{"compound": "Rh2O3(II)-type aluminum(III) oxide", "system": "(100) facet, 3.5 Å film", "measured": "Al2O3 (phase not stated): mean surface energy 0.905 J/m² (polycrystal)", "method": "DFT-r2SCAN", "remark": "doubtful: it includes the strain energy of another functional's geometry", "E_surf [J/m2]": 1.70}
{"compound": "MnFeNi6", "space_group": "P4/mmm, tetragonal", "method": "DFT-PBEsol", "lattice parameter a [Å]": 3.498, "cell length c [Å]": 7.006, "theoretical density [g/cm3]": 8.968, "average nearest-neighbour interatomic distance [Å]": 2.461, "mean Fe–neighbor distance (12 nearest neighbors) [Å]": 2.462}
{"compound": "NbWMo2O8", "space_group": "P1", "method": "DFT (LDA)", "calculated band gap Eg [eV]": 0.00}
{"compound": "LaIrP", "space_group": "I41md", "system": "(110) surface, 4.4 Å film", "method": "DFT-r2SCAN", "density of electronic states g(E) within roughly 0.2 eV on either side of the Fermi level [states/eV per atom]": 0.581}